DFT results

Crystal; Symmetry; Case; Method; Remark; Result
NiCo2Fe; P4/mmm; -; MEAM (force field); -; "stiffness matrix element C44 122.3 GPa; ν_H 0.316; longitudinal wave speed c_L in a polycrystal 6.229 km s⁻¹; transverse acoustic velocity v_T in polycrystalline form 3.228 km s⁻¹; Θ_D (elastic) 480.5 K"
palladium diarsenide; C2/c; -; DFT (PBEsol); -; bulk modulus K 90 GPa
ordered Hf0.5Zr0.5Se0.5S0.5Te; Pm; 1 + 1 superlattice; DFT (PBEsol); -; DOS within ~0.4 eV of E_F 0.241 states/eV per atom
MoZrN2; P-6m2; -; DFT (PBE); -; DOS within ~0.4 eV of E_F 0.505 states/eV per atom
titanium diselenide; -; 2D slab, two layers, parallel, Se over a deeper Se; DFT (PBE); -; DOS within ~0.2 eV of E_F 0.287 states/eV per atom
Sn2AuSb2; Pban; 2 + 2 superlattice; DFT (PBE); -; average volume per atom 26.7 A^3/atom
Bi2Se2Te; -; 2D slab, two layers, parallel, Se over Bi; PBE0@PBE; -; calculated band gap 1.88 eV
ZrSeTe; -; 2D slab, two layers, parallel, Te over Se; PBE+D3(BJ); doubtful; E_vac − E_CBM 5.19 eV
Bi2AlRuO6; R3; 2 + 2 superlattice; DFT (PBEsol); -; maximum spin magnetic moment on a single atom 0.705 μ_B
ordered Ta0.5Nb0.5N; P-6m2; -; DFT (LDA); -; DOS within ~0.4 eV of E_F 0.102 states/eV per atom
lead chloride; -; 2D slab, two layers, turned 180°, Cl over Cl; rev-vdW-DF2; -; interlayer binding energy of the bilayer 0.081 J/m2
WMoSeSTe2; P3m1; 1 + 1 superlattice; GW (G0W0 from PBE); doubtful; calculated band gap 0.80 eV